Simulation summary

PBEsol predicts that hexagonal MoNbS4 (space group P-6m2) has an electronic DOS in a window of about ±0.2 eV centered on the Fermi energy of 0.429 states/eV per atom. PBE predicts that orthorhombic O4RuW (space group Cmmm) ((100)-plane biaxial strain: -1.5%) has an electronic DOS in a window of about ±0.2 eV centered on the Fermi energy of 0.473 states/eV per atom, an energy relative to the unstrained structure of 9.966 meV per atom and a ⟨σ∥⟩ (tension positive) of -9.481 GPa. PBEsol gives trigonal Ge3Pb2Si (space group P3m1) an electronic DOS in a window of about ±0.2 eV centered on the Fermi energy of 0.134 states/eV per atom. rev-vdW-DF2 predicts that Hf2CN (space group P4/mmm) has an electronic DOS in a window of about ±0.2 eV centered on the Fermi energy of 0.222 states/eV per atom and a mean Fermi velocity ⟨vF⟩ of 8.934 10⁵ m/s. PBEsol gives tetragonal Cu2OSe (space group P-4m2) (+6.75% shear deformation between [100] and [001]) an electronic DOS in a window of about ±0.2 eV centered on the Fermi energy of 0.439 states/eV per atom and a mean Fermi velocity ⟨vF⟩ of 4.668 10⁵ m/s. WC predicts that cubic HfNb2 (space group Fd-3m) has an electronic DOS in a window of about ±0.2 eV centered on the Fermi energy of 1.915 states/eV per atom. LDA predicts that rhombohedral tantalum carbide (space group R-3m) has an electronic DOS in a window of about ±0.2 eV centered on the Fermi energy of 0.401 states/eV per atom and a mean Fermi velocity ⟨vF⟩ of 2.892 10⁵ m/s. WC gives L12 Ni3Pt (space group Pm-3m) an electronic DOS in a window of about ±0.2 eV centered on the Fermi energy of 1.625 states/eV per atom, a spin polarisation of the electronic states near the Fermi level of -62.58 % and a maximum local spin moment of 0.680 Bohr magnetons. PBE gives NiO (space group Fm-3m) (+1.6% biaxial strain in the (110) plane) (remark: not the ground state) an electronic DOS in a window of about ±0.2 eV centered on the Fermi energy of 0.506 states/eV per atom, a mean Fermi velocity ⟨vF⟩ of 2.766 10⁵ m/s, a spin polarisation of the electronic states near the Fermi level of 9.09 % and a maximum local spin moment of 1.492 Bohr magnetons. Measurements on unstrained NiO (rock salt, Fm-3m) find an ordered moment of 1.8 μB (for Ni, approximate). PW91 gives hexagonal MoReS4 (space group P-6m2) an electronic DOS in a window of about ±0.2 eV centered on the Fermi energy of 0.619 states/eV per atom. rev-vdW-DF2 gives hexagonal SSeSn (space group P6_3mc) an electronic DOS in a window of about ±0.2 eV centered on the Fermi energy of 0.442 states/eV per atom. r2SCAN predicts that trigonal Al2O6PbTi (space group P-3m1) has an electronic DOS in a window of about ±0.2 eV centered on the Fermi energy of 0.380 states/eV per atom and a maximum local spin moment of 0.000 Bohr magnetons. r2SCAN gives rhombohedral BiFe3Ga (space group R-3m) an electronic DOS in a window of about ±0.2 eV centered on the Fermi energy of 0.513 states/eV per atom, a spin polarisation of the electronic states near the Fermi level of -25.14 % and a maximum local spin moment of 2.576 Bohr magnetons. PBEsol gives monoclinic Co2NiPtSi4 (space group Pm) ((010)-plane biaxial strain: +1%) an electronic DOS in a window of about ±0.2 eV centered on the Fermi energy of 0.324 states/eV per atom, an energy relative to the unstrained structure of 1.223 meV per atom and a ⟨σ∥⟩ (tension positive) of 1.372 GPa. PBE gives tetragonal BiOSeTl (space group P4/mmm) (remark: doubtful) an electronic DOS in a window of about ±0.2 eV centered on the Fermi energy of 0.660 states/eV per atom and a mean Fermi velocity ⟨vF⟩ of 4.327 10⁵ m/s. LDA gives cubic FeRu (space group Pm-3m) an electronic DOS in a window of about ±0.2 eV centered on the Fermi energy of 1.393 states/eV per atom, a mean Fermi velocity ⟨vF⟩ of 3.860 10⁵ m/s, a spin polarisation of the electronic states near the Fermi level of -26.28 % and a maximum local spin moment of 2.365 Bohr magnetons.